Relaxed structures from a DFT study of an O vacancy near the interface of HfO2/SiO2 on Si(001) (model 2)

They can include metastable forms and reference structures, such as a clean host or a free molecule. Learned potentials proposed many of the starting structures, and made any amorphous part.

A periodic cell (H4Hf33O129Si122, charge +1, net moment 1 μB), relaxed in r2SCAN:
288
Lattice="10.8885 0 0 0 10.8885 0 -0.2638 -0.329 39.0348" pbc="T T T"
O 7.95 7.984 0.171
O 2.737 8.057 0.233
O 2.659 2.568 0.336
Si 7.35 1.63 0.636
Si 1.646 6.888 0.599
Si 9.02 9.173 0.551
Si 1.574 1.415 0.74
Si 8.972 3.435 0.718
Si 6.843 6.876 0.664
Si 3.839 9.181 0.727
Si 3.733 3.708 0.796
Si 10.771 8.02 1.73
Si 5.457 2.522 1.845
Si 8.026 5.236 1.901
Si 10.767 2.524 1.954
Si 2.671 10.717 2.034
Si 8.086 10.754 2.031
Si 2.611 5.306 2.069
Si 5.364 8.024 2.064
Si 9.458 6.634 3.196
Si 4.089 1.2 3.304
Si 1.199 3.934 3.341
Si 6.69 3.914 3.314
Si 1.215 9.332 3.258
Si 9.512 1.141 3.383
Si 4.02 6.624 3.395
Si 6.693 9.426 3.387
Si 2.659 2.568 4.629
Si 8.108 7.998 4.621
Si 8.091 2.548 4.653
Si 5.361 5.246 4.722
Si 10.755 5.308 4.676
Si 2.6 8.002 4.655
Si 10.836 10.671 4.721
Si 5.344 10.748 4.754
Si 1.321 1.186 6.014
Si 9.421 3.92 6.033
Si 1.261 6.642 6.029
Si 6.743 6.639 6.013
Si 3.956 9.356 6.045
Si 6.738 1.217 6.057
Si 3.983 3.906 6.062
Si 9.442 9.332 6.052
Si 10.822 2.549 7.356
Si 5.375 2.565 7.416
Si 2.62 5.287 7.397
Si 8.073 5.281 7.398
Si 5.349 7.985 7.369
Si 10.807 7.983 7.411
Si 2.631 10.722 7.417
Si 8.079 10.717 7.397
Si 4.015 1.187 8.747
Si 9.454 1.201 8.736
Si 1.268 3.913 8.744
Si 6.711 9.338 8.738
Si 6.726 3.939 8.785
Si 3.989 6.643 8.766
Si 9.438 6.626 8.758
Si 1.265 9.355 8.774
Si 2.658 2.563 10.079
Si 8.135 2.589 10.121
Si 5.348 5.29 10.137
Si 10.78 5.256 10.11
Si 2.637 8.011 10.148
Si 8.076 7.984 10.108
Si 5.36 10.7 10.092
Si 10.757 10.694 10.109
Si 1.264 1.19 11.37
Si 6.761 1.174 11.389
Si 4.008 3.899 11.483
Si 1.227 6.624 11.458
Si 6.729 6.642 11.496
Si 9.397 9.337 11.509
Si 4.019 9.38 11.509
Si 9.471 3.944 11.562
Si 0.02 2.525 12.815
Si 5.438 2.498 12.761
Si 2.599 5.274 12.792
Si 8.035 10.742 12.84
Si 2.585 10.776 12.768
Si 8.043 5.295 12.926
Si 10.74 7.946 12.863
Si 5.425 8.041 12.868
Si 9.492 1.182 14.118
Si 3.965 1.258 14.1
Si 4.009 6.629 14.088
Si 1.257 9.362 14.103
Si 6.719 3.814 14.242
Si 1.364 3.861 14.244
Si 6.666 9.486 14.328
Si 9.337 6.693 14.361
Si 4.956 4.905 15.324
Si 3.386 3.127 15.433
Si 10.52 4.931 15.388
Si 2.817 8.172 15.359
Si 10.649 10.542 15.449
Si 8.367 2.654 15.537
Si 4.875 10.545 15.547
Si 8.282 8.466 15.702
O 9.412 3.851 15.917
O 3.873 9.298 15.919
O 9.526 9.479 16.039
H 0.411 0.292 16.628
O 2.113 7.444 16.64
H 5.256 5.255 16.744
O 0.39 5.356 16.75
O 8.039 1.879 16.944
O 5.06 0.396 17.006
O 3.8 2.72 17.007
O 7.574 8.314 17.203
Si 1.173 6.494 17.515
Si 4.648 1.686 17.911
O 0.032 7.431 18.184
Si 7.602 1.453 18.441
O 7.584 10.702 18.541
O 6.081 2.057 18.626
O 2.083 5.645 18.566
Si 7.575 9.091 18.626
O 3.896 7.414 19.103
O 3.582 1.487 19.154
O 4.142 9.945 19.418
O 6.322 8.535 19.533
O 8.86 8.558 19.494
O 8.647 2.032 19.552
Si 10.358 7.917 19.596
Si 3.052 6.175 19.721
Si 4.749 8.535 19.889
Si 3.637 0.33 20.244
O 4.141 5.129 20.262
O 0.566 8.798 20.33
O 10.007 6.588 20.53
O 10.498 3.768 20.61
O 6.753 5.811 20.722
Si 9.657 2.365 20.8
O 2.024 6.576 20.945
O 2.239 -0.123 20.99
O 10.729 1.11 20.982
Si 5.409 5.104 21.261
O 4.601 0.692 21.478
O 4.252 8.367 21.451
Hf 8.251 6.744 21.592
O 5.602 3.558 21.662
Hf 1.968 8.517 21.731
Hf 0.234 5.256 21.81
O 7.018 10.501 21.794
Si 1.008 0.537 21.93
O 8.806 2.405 22.197
O 9.11 8.668 22.294
Si 5.686 0.235 22.538
O 6.812 7.95 22.609
O 9.14 5.47 22.721
Si 7.685 9.343 22.722
O 0.683 10.021 22.731
O 5.075 5.742 22.787
O 1.62 1.614 22.926
O 0.57 7.35 22.998
O -0.032 3.811 23.15
O 2.051 5.021 23.151
O 6.052 1.506 23.496
O 2.912 8.2 23.548
Hf 5.398 3.574 23.592
Hf 4.917 7.734 23.603
O 5.354 9.987 23.683
Hf 9.092 3.316 23.915
Hf 10.395 8.838 24.034
Hf 1.604 3.198 24.137
O 8.032 9.957 24.188
O 3.683 2.833 24.318
O 7.191 3.995 24.277
Hf 1.972 6.555 24.477
O 8.976 7.684 25
O -0.145 2.404 25.22
O 3.835 6.548 25.175
Hf 6.653 0.393 25.253
O 8.253 1.856 25.282
O 6.154 7.536 25.265
O 0.694 5.232 25.436
O 0.04 10.241 25.449
O 0.671 7.827 25.64
O 5.227 4.386 25.865
O 9.106 4.48 25.919
O 5.825 1.956 26.195
O 2.03 3.283 26.165
Hf 9.991 6.328 26.158
Hf 9.795 0.834 26.304
Hf 3.934 2.769 26.4
Hf 7.175 3.599 26.386
Hf 7.565 8.567 26.392
O 5.685 10.045 26.462
O 8.199 10.506 26.604
Hf 5.194 6.32 26.732
Hf 0.219 3.692 27.038
Hf 1.18 9.404 27.144
O 3.093 8.827 27.228
O 3.353 1.003 27.298
O 6.864 5.242 27.524
O 9.022 7.577 27.515
O 9.742 2.308 27.714
O 6.34 7.779 27.807
O 0.069 0.044 27.919
O 10.655 5.502 27.929
Hf 4.492 10.161 28.134
O 3.841 6.252 28.231
O 7.259 2.805 28.302
O 3.866 3.555 28.307
O 0.771 7.979 28.477
O 1.111 2.73 28.576
O 6.511 10.148 29.082
Hf 2.937 1.95 29.173
O 2.338 10.022 29.242
Hf 9.968 7.094 29.32
Hf 2.752 7.761 29.256
O 4.612 0.847 29.472
Hf 10.556 1.361 29.461
Hf 7.14 4.503 29.484
Hf 6.619 1.284 29.579
O 4.504 8.633 29.628
O 8.643 0.843 29.734
O 8.787 5.522 29.841
Hf 6.46 8.154 29.823
Hf 4.149 4.845 29.986
O 5.929 6.065 29.975
O 8.632 8.439 30.105
O 5.621 3.225 30.227
O 1.576 1.273 30.528
O 2.784 6.127 30.545
O 2.895 3.362 30.823
O 10.528 10.517 30.825
O -0.039 6.181 30.981
O 1.717 8.231 31.087
O 10.61 2.902 31.176
Hf 1.657 10.205 31.201
O 7.818 3.724 31.326
Hf 8.535 10.309 31.264
O 6.925 1.09 31.531
Hf 9.595 4.639 31.561
O 6.797 9.128 31.665
Hf 1.502 2.671 32.067
O 4.969 4.785 32.115
O 3.386 10.265 32.124
Hf 1.566 6.593 32.228
Hf 6.052 2.859 32.293
O 5.249 7.493 32.707
O 4.503 1.661 32.778
O 1.195 0.732 32.929
Si 6.174 8.76 33.134
Si 4.716 6.011 33.183
O 8.859 10.334 33.221
Si 4.188 0.152 33.278
O 9.061 5.354 33.283
O 3.124 6.123 33.373
O 0.509 7.49 33.602
O 5.408 10.064 33.721
O 6.488 3.28 34.151
O 7.394 8.423 34.156
O 1.626 2.633 34.375
Si 1.711 0.922 34.461
O 5.619 5.744 34.483
O 3.2 0.352 34.591
Si 8.54 9.526 34.601
Si 9.249 5.11 34.868
O 10.237 3.803 34.965
Si 0.004 7.609 35.126
Si 6.368 4.497 35.195
O 9.912 8.893 35.21
Si 0.831 3.567 35.549
O 0.772 0.402 35.642
O 9.987 6.343 35.571
O 7.87 4.882 35.651
O 1.641 4.914 35.756
O 7.899 10.393 35.818
O 1.321 7.536 36.097
O 5.462 4.229 36.495
Si 1.944 6.175 36.76
O 0.754 2.655 36.868
O 3.562 6.19 36.912
Si 0.234 1.117 37.016
O 9.524 1.08 37.07
Si 8.347 -0.022 37.3
Si 4.683 5.181 37.55
O 7.12 0.683 38.106
O 1.153 5.874 38.15
O 8.995 9.643 38.164
O 0.854 0.438 38.327
H 9.082 3.487 38.363
O 5.779 6.042 38.363
O 3.904 4.127 38.464
H 4.2 9.448 38.551

A periodic cell (H4Hf33O129Si122, charge +2), relaxed in r2SCAN:
288
Lattice="10.8885 0 0 0 10.8885 0 -0.2638 -0.329 39.0348" pbc="T T T"
O 7.968 8.051 0.185
O 2.791 8.176 0.204
O 2.666 2.641 0.299
Si 7.356 1.687 0.638
Si 1.678 7.023 0.553
Si 9.038 9.239 0.57
Si 8.98 3.495 0.72
Si 3.767 3.777 0.722
Si 6.848 6.971 0.717
Si 3.884 9.291 0.744
Si 1.576 1.525 0.802
Si 10.799 8.099 1.73
Si 5.465 2.595 1.829
Si 8.038 5.301 1.902
Si 10.776 2.626 1.997
Si 2.642 5.393 1.988
Si 2.688 10.803 2.049
Si 8.106 10.826 2.04
Si 5.382 8.124 2.104
Si 9.483 6.698 3.189
Si 4.111 1.279 3.31
Si 1.242 4.04 3.325
Si 6.702 3.975 3.309
Si 1.236 9.404 3.264
Si 9.528 1.209 3.396
Si 4.028 6.687 3.377
Si 6.722 9.509 3.414
Si 2.675 2.644 4.622
Si 8.13 8.057 4.622
Si 8.097 2.606 4.656
Si 5.365 5.305 4.71
Si 10.781 5.38 4.673
Si 2.612 8.056 4.651
Si 10.849 10.73 4.727
Si 5.36 10.822 4.765
Si 1.339 1.247 6.006
Si 9.442 3.975 6.02
Si 1.277 6.702 6.035
Si 6.757 6.69 6.002
Si 3.974 9.408 6.037
Si 6.753 1.276 6.069
Si 4 3.963 6.063
Si 9.46 9.383 6.057
Si 10.832 2.595 7.349
Si 5.383 2.615 7.419
Si 2.629 5.334 7.396
Si 8.085 5.325 7.385
Si 5.361 8.029 7.361
Si 10.819 8.031 7.415
Si 2.642 10.768 7.407
Si 8.089 10.761 7.398
Si 4.027 1.223 8.742
Si 9.469 1.238 8.731
Si 1.28 3.949 8.74
Si 6.722 9.373 8.735
Si 6.743 3.979 8.78
Si 4.002 6.683 8.759
Si 9.451 6.66 8.751
Si 1.281 9.396 8.771
Si 2.663 2.587 10.073
Si 8.143 2.616 10.114
Si 5.354 5.318 10.128
Si 10.786 5.282 10.105
Si 2.647 8.041 10.141
Si 8.084 8.009 10.1
Si 5.366 10.728 10.088
Si 10.765 10.722 10.103
Si 1.274 1.208 11.367
Si 6.77 1.196 11.383
Si 1.239 6.644 11.449
Si 4.016 3.918 11.472
Si 6.739 6.659 11.482
Si 4.026 9.402 11.505
Si 9.408 9.355 11.498
Si 9.48 3.96 11.557
Si 2.585 -0.103 12.77
Si 0.023 2.532 12.811
Si 5.439 2.511 12.753
Si 2.601 5.28 12.782
Si 8.042 10.751 12.827
Si 8.039 5.299 12.914
Si 5.433 8.048 12.851
Si 10.746 7.957 12.852
Si 9.499 1.177 14.112
Si 3.974 1.262 14.096
Si 4.025 6.626 14.068
Si 1.26 9.362 14.106
Si 6.72 3.815 14.239
Si 1.372 3.86 14.239
Si 9.343 6.686 14.337
Si 6.678 9.482 14.31
Si 4.961 4.907 15.324
Si 2.832 8.159 15.336
Si 3.397 3.122 15.44
Si 10.506 4.911 15.364
Si 8.361 2.635 15.529
Si 4.887 10.529 15.521
Si 10.645 10.533 15.451
Si 8.29 8.446 15.675
O 9.403 3.834 15.916
O 3.882 9.287 15.907
O 9.518 9.47 16.043
H 0.396 0.281 16.639
O 2.159 7.399 16.623
O 0.363 5.345 16.732
H 5.258 5.266 16.743
O 8.029 1.844 16.938
O 5.084 0.363 16.992
O 3.819 2.702 17.018
O 7.583 8.253 17.183
Si 1.187 6.464 17.47
Si 4.654 1.641 17.896
O 0.065 7.435 18.138
Si 7.595 1.383 18.42
O 2.062 5.579 18.529
O 7.599 10.628 18.537
O 6.08 1.987 18.646
Si 7.576 9.019 18.602
O 3.574 1.389 19.125
O 3.948 7.262 19.092
O 4.091 9.814 19.381
O 8.643 1.938 19.548
O 8.834 8.424 19.502
O 6.327 8.468 19.529
Si 10.365 7.83 19.558
Si 3.051 6.05 19.685
Si 4.749 8.427 19.857
Si 3.629 0.222 20.196
O 4.09 4.964 20.249
O 0.544 8.703 20.344
O 10.028 6.465 20.447
O 10.525 3.606 20.626
O 6.689 5.682 20.671
Si 9.662 2.214 20.785
O 2.035 6.472 20.917
O 10.716 0.947 20.962
O 2.248 10.663 20.985
Si 5.365 4.964 21.237
O 4.614 0.578 21.42
Hf 8.215 6.655 21.433
O 4.246 8.267 21.425
O 5.572 3.429 21.676
Hf 1.991 8.401 21.681
Hf 0.2 5.138 21.762
O 7.027 10.414 21.827
Si 1.003 0.407 21.917
O 8.828 2.249 22.198
O 9.077 8.577 22.269
Si 5.656 0.124 22.516
O 6.782 7.816 22.538
O 9.08 5.379 22.575
Si 7.637 9.204 22.717
O 0.706 9.885 22.727
O 5.035 5.619 22.771
O 1.563 1.511 22.922
O 0.567 7.181 22.948
O 2.076 4.847 23.113
O -0.08 3.787 23.216
O 5.994 1.39 23.503
O 2.9 8.045 23.513
Hf 5.349 3.481 23.599
Hf 4.909 7.623 23.561
O 5.298 9.857 23.633
Hf 9.058 3.178 23.896
Hf 10.375 8.647 23.92
Hf 1.567 3.072 24.155
O 7.914 9.73 24.236
O 7.16 3.866 24.282
O 3.659 2.739 24.381
Hf 1.992 6.375 24.408
O 8.988 7.473 24.912
Hf 6.615 0.295 25.23
O 10.713 2.254 25.221
O 3.814 6.471 25.222
O 6.162 7.39 25.223
O 8.221 1.727 25.279
O 0.735 5.067 25.424
O -0.112 10.06 25.379
O 0.68 7.645 25.568
O 5.216 4.275 25.907
O 9.108 4.315 25.925
Hf 10.011 6.142 26.112
O 1.995 3.093 26.209
Hf 9.756 0.711 26.299
O 5.795 1.822 26.251
Hf 7.617 8.45 26.273
Hf 7.162 3.483 26.387
O 5.631 9.895 26.373
Hf 3.911 2.68 26.485
O 8.143 10.404 26.599
Hf 5.242 6.219 26.718
Hf 0.968 9.159 26.991
Hf 0.223 3.527 27.093
O 3.369 0.926 27.416
O 9.142 7.575 27.392
O 6.917 5.165 27.489
O 2.866 9.065 27.53
O 9.779 2.122 27.745
O 6.395 7.713 27.773
O 0.096 -0.179 27.892
O -0.186 5.392 27.893
Hf 4.6 10.176 28.058
O 3.864 6.188 28.227
O 7.249 2.732 28.315
O 3.853 3.488 28.391
O 0.779 7.889 28.523
O 1.129 2.552 28.654
O 6.505 10.118 29.041
Hf 2.754 7.611 29.212
Hf 2.94 1.849 29.334
Hf 9.894 7.078 29.28
O 4.64 0.762 29.527
Hf 10.62 1.123 29.508
Hf 7.163 4.443 29.478
O 4.418 8.67 29.543
Hf 6.649 1.244 29.63
O 8.662 0.696 29.72
O 8.876 5.389 29.709
Hf 6.406 8.121 29.788
O 5.917 6 29.96
O 8.504 8.351 30.03
Hf 4.156 4.739 30.061
O 5.633 3.18 30.297
O 1.648 0.8 30.53
O 2.676 5.988 30.543
O 2.884 3.204 30.901
O 10.488 10.304 30.903
O -0.188 6.445 31.03
O 1.921 8.295 30.957
O 10.599 2.641 31.08
O 7.917 3.598 31.201
Hf 8.473 10.263 31.302
Hf 9.753 4.561 31.42
O 7.006 1.047 31.569
O 6.749 9.133 31.637
Hf 1.374 9.975 31.9
Hf 1.404 2.68 32.132
O 4.937 4.764 32.15
Hf 1.538 6.578 32.18
O 3.28 10.341 32.25
Hf 6.191 2.882 32.356
O 0.83 4.56 32.414
O 5.248 7.48 32.603
O 4.702 1.646 32.863
O 8.896 5.149 33.028
Si 6.149 8.736 33.114
O 1.073 0.77 33.154
Si 4.688 6.04 33.169
O 8.837 10.344 33.245
Si 4.209 0.184 33.341
O 3.098 6.222 33.342
O 0.894 8.336 33.342
O 5.365 10.004 33.742
O 7.391 8.405 34.116
O 6.678 3.493 34.158
O 1.634 2.701 34.471
O 5.586 5.857 34.476
Si 1.746 1.025 34.628
Si 9.347 5.246 34.562
O 10.403 6.474 34.564
Si 8.506 9.525 34.615
O 3.245 0.476 34.655
Si 0.229 7.901 34.814
O 10.218 3.931 34.967
Si 6.532 4.744 35.178
O 9.922 8.917 35.173
O 8.025 5.354 35.48
Si 0.794 3.663 35.588
O 0.86 0.447 35.809
O 1.639 4.987 35.765
O 7.858 10.35 35.841
O 1.421 7.619 35.882
O 5.723 4.442 36.531
Si 1.994 6.287 36.684
O 3.61 6.242 36.845
O 0.651 2.759 36.906
O 9.476 1.112 36.998
Si 0.179 1.208 37.095
Si 8.323 0.002 37.309
Si 4.748 5.272 37.54
O 7.106 0.719 38.108
O 1.152 6.105 38.057
O 9.011 9.696 38.169
O 3.965 4.129 38.346
O 0.74 0.549 38.431
H 9.106 3.536 38.364
O 5.714 6.18 38.444
H 4.268 9.571 38.585

A periodic cell (H4Hf33O129Si122), relaxed in r2SCAN:
288
Lattice="10.8885 0 0 0 10.8885 0 -0.2638 -0.329 39.0348" pbc="T T T"
O 7.953 7.986 0.183
O 2.667 2.571 0.349
O 2.741 8.061 0.253
Si 9.025 9.175 0.548
Si 7.358 1.629 0.628
Si 1.651 6.887 0.596
Si 1.578 1.415 0.724
Si 8.975 3.438 0.711
Si 6.842 6.878 0.662
Si 3.845 9.184 0.731
Si 3.741 3.712 0.798
Si 10.775 8.02 1.728
Si 5.464 2.522 1.844
Si 10.771 2.525 1.945
Si 8.027 5.236 1.898
Si 2.672 10.722 2.031
Si 8.091 10.756 2.031
Si 2.615 5.308 2.071
Si 5.369 8.026 2.069
Si 9.46 6.635 3.193
Si 4.092 1.203 3.303
Si 1.201 3.934 3.337
Si 6.694 3.915 3.313
Si 1.218 9.335 3.255
Si 9.517 1.145 3.38
Si 4.023 6.627 3.397
Si 6.697 9.43 3.388
Si 2.66 2.57 4.627
Si 8.111 8 4.621
Si 8.095 2.55 4.652
Si 5.364 5.248 4.722
Si 10.757 5.308 4.673
Si 2.602 8.006 4.655
Si 10.839 10.674 4.719
Si 5.346 10.751 4.754
Si 1.323 1.189 6.013
Si 9.423 3.923 6.034
Si 1.262 6.644 6.028
Si 6.745 6.642 6.013
Si 3.958 9.359 6.045
Si 6.739 1.22 6.056
Si 3.984 3.908 6.061
Si 9.445 9.335 6.051
Si 5.376 2.568 7.415
Si 10.824 2.552 7.356
Si 2.622 5.29 7.396
Si 8.075 5.284 7.398
Si 5.351 7.987 7.37
Si 10.807 7.985 7.41
Si 2.632 10.725 7.417
Si 8.081 10.72 7.396
Si 4.016 1.19 8.748
Si 9.455 1.204 8.735
Si 1.27 3.917 8.744
Si 6.712 9.341 8.739
Si 6.727 3.943 8.784
Si 3.99 6.646 8.766
Si 9.438 6.63 8.76
Si 1.266 9.357 8.773
Si 2.659 2.567 10.08
Si 8.135 2.592 10.12
Si 5.35 5.294 10.138
Si 10.781 5.26 10.111
Si 2.637 8.014 10.148
Si 8.074 7.987 10.112
Si 5.361 10.703 10.093
Si 10.756 10.695 10.107
Si 1.264 1.191 11.367
Si 6.761 1.179 11.39
Si 4.01 3.904 11.484
Si 1.227 6.628 11.46
Si 6.728 6.646 11.502
Si 9.396 9.341 11.511
Si 4.018 9.382 11.51
Si 9.47 3.947 11.562
Si 0.018 2.524 12.811
Si 5.439 2.502 12.764
Si 2.6 5.278 12.792
Si 8.034 10.747 12.842
Si 2.585 10.78 12.767
Si 8.046 5.3 12.931
Si 10.739 7.95 12.865
Si 5.419 8.043 12.876
Si 9.489 1.189 14.121
Si 3.965 1.261 14.1
Si 4.001 6.633 14.1
Si 1.258 9.368 14.102
Si 6.719 3.819 14.245
Si 1.365 3.858 14.235
Si 6.663 9.491 14.328
Si 9.341 6.697 14.367
Si 4.953 4.905 15.328
Si 3.383 3.127 15.436
Si 10.531 4.933 15.387
Si 2.805 8.177 15.374
Si 10.648 10.546 15.448
Si 8.368 2.663 15.545
Si 4.872 10.551 15.552
Si 8.277 8.471 15.704
O 9.415 3.862 15.914
O 3.869 9.302 15.915
O 9.527 9.48 16.029
H 0.411 0.295 16.626
O 0.439 5.339 16.729
H 5.256 5.254 16.746
O 2.083 7.472 16.651
O 8.037 1.891 16.945
O 5.048 0.409 17.002
O 3.787 2.722 17.006
O 7.556 8.324 17.188
Si 1.18 6.482 17.534
Si 4.64 1.693 17.921
O 0.009 7.363 18.212
Si 7.596 1.461 18.448
O 7.555 10.712 18.515
O 6.076 2.075 18.615
O 2.125 5.64 18.553
Si 7.571 9.101 18.621
O 3.886 7.445 19.096
O 3.579 1.497 19.161
O 8.888 8.612 19.438
O 4.169 9.972 19.421
O 6.325 8.529 19.52
O 8.642 2.032 19.553
Si 10.34 7.906 19.614
Si 3.066 6.194 19.727
Si 4.753 8.55 19.896
Si 3.63 0.338 20.256
O 4.173 5.17 20.265
O 0.572 8.783 20.31
O 10.463 3.807 20.581
O 9.96 6.598 20.567
Si 9.643 2.399 20.812
O 6.781 5.8 20.777
O 2.018 6.577 20.933
O 2.221 -0.117 20.968
O 10.727 1.153 21.001
Si 5.415 5.118 21.3
O 4.254 8.378 21.45
O 4.577 0.7 21.5
O 5.572 3.567 21.686
Hf 8.26 6.711 21.705
Hf 1.95 8.52 21.743
O 6.984 10.481 21.737
Hf 0.246 5.249 21.832
Si 1.007 0.551 21.935
O 8.773 2.445 22.191
O 9.109 8.654 22.246
Si 5.689 0.231 22.532
O 6.823 7.964 22.646
Si 7.704 9.363 22.681
O 0.667 10.027 22.711
O 9.195 5.449 22.818
O 5.077 5.766 22.81
O 1.658 1.594 22.937
O 0.567 7.367 22.988
O -0.001 3.726 23.079
O 2.044 5.031 23.137
O 6.086 1.501 23.472
O 2.915 8.209 23.549
Hf 5.41 3.534 23.624
Hf 4.919 7.733 23.634
O 5.383 9.992 23.691
Hf 9.12 3.33 23.931
Hf 1.624 3.204 24.135
Hf 10.372 8.87 24.052
O 8.122 10.048 24.09
O 3.687 2.799 24.32
O 7.205 3.995 24.277
Hf 1.958 6.57 24.482
O 8.95 7.723 24.991
Hf 6.693 0.389 25.24
O -0.12 2.416 25.218
O 3.816 6.547 25.186
O 8.274 1.862 25.277
O 6.146 7.521 25.287
O 0.65 5.228 25.361
O 0.073 10.257 25.437
O 0.655 7.831 25.629
O 5.22 4.37 25.857
O 9.097 4.486 25.924
O 5.834 1.952 26.147
Hf 9.974 6.34 26.137
O 2.056 3.35 26.154
Hf 9.817 0.838 26.302
Hf 3.929 2.734 26.422
Hf 7.176 3.602 26.399
Hf 7.515 8.555 26.448
O 5.717 10.038 26.457
O 8.225 10.483 26.558
Hf 5.167 6.29 26.76
Hf 0.231 3.71 27.035
O 3.108 8.785 27.237
Hf 1.206 9.421 27.173
O 3.344 0.964 27.273
O 6.841 5.23 27.538
O 8.969 7.547 27.501
O 9.743 2.328 27.697
O 6.273 7.766 27.837
O 0.075 0.056 27.9
O -0.172 5.541 27.878
Hf 4.501 10.116 28.141
O 7.245 2.789 28.3
O 3.884 3.497 28.324
O 3.833 6.201 28.26
O 1.128 2.725 28.538
O 0.75 7.996 28.479
O 6.488 10.111 29.082
Hf 2.906 1.889 29.186
O 2.324 10.025 29.217
Hf 9.94 7.095 29.314
Hf 2.725 7.725 29.291
O 4.614 0.824 29.447
Hf 10.525 1.378 29.461
Hf 7.178 4.477 29.522
Hf 6.613 1.264 29.574
O 8.623 0.77 29.655
O 4.471 8.609 29.658
O 8.881 5.424 29.75
Hf 6.421 8.115 29.87
Hf 4.15 4.787 30.005
O 5.951 6.031 30.001
O 8.565 8.407 30.09
O 5.647 3.189 30.255
O 1.515 1.253 30.5
O 2.769 6.068 30.556
O 2.896 3.302 30.818
O 10.499 10.481 30.808
O -0.134 6.367 31.018
O 10.517 2.852 31.06
O 1.761 8.208 31.099
Hf 1.626 10.185 31.197
Hf 8.517 10.295 31.242
O 7.851 3.755 31.358
O 6.99 1.076 31.515
Hf 9.702 4.684 31.586
O 6.772 9.142 31.68
Hf 1.402 2.747 32.029
O 4.976 4.749 32.134
O 3.373 10.347 32.081
Hf 6.135 2.863 32.309
Hf 1.553 6.481 32.255
O 5.283 7.449 32.676
O 4.638 1.637 32.834
O 1.127 0.749 32.907
Si 6.159 8.738 33.141
Si 4.723 5.986 33.185
O 8.853 10.322 33.212
Si 4.187 0.157 33.274
O 9.039 5.354 33.303
O 3.143 6.118 33.4
O 0.556 7.499 33.612
O 5.338 9.995 33.748
O 6.552 3.298 34.18
O 7.384 8.421 34.168
Si 1.671 0.937 34.417
O 1.587 2.644 34.362
O 5.617 5.747 34.5
O 3.163 0.373 34.558
Si 8.544 9.519 34.586
Si 9.243 5.127 34.879
O 10.187 3.798 35.049
Si 0.021 7.613 35.113
Si 6.391 4.516 35.208
O 9.913 8.89 35.207
Si 0.812 3.572 35.537
O 0.756 0.407 35.626
O 10.008 6.351 35.577
O 7.868 4.947 35.697
O 1.635 4.912 35.764
O 7.915 10.396 35.815
O 1.321 7.547 36.121
O 5.475 4.233 36.508
Si 1.936 6.174 36.751
O 0.775 2.657 36.869
O 3.556 6.19 36.926
Si 0.247 1.125 36.998
O 9.535 1.087 37.099
Si 8.361 -0.02 37.29
Si 4.684 5.185 37.544
O 7.128 0.676 38.108
O 1.159 5.872 38.159
O 8.999 9.644 38.169
O 0.87 0.439 38.316
H 9.086 3.497 38.36
O 5.769 6.055 38.371
O 3.919 4.133 38.478
H 4.208 9.448 38.556
